Calculated properties

| formula | space group | case | method | work function [eV] | experiment |
|---|---|---|---|---|---|
| Co₂GeSi | No. 4 | (001)-oriented surface, 4.5-Å-thick slab | LDA | 4.86 | - |
| rocksalt ZrN | - | (001)-oriented surface, 15.9-Å-thick slab | PBE+rVV10L | 2.35 | ZrN (Fm-3m): work function = 3.9 eV |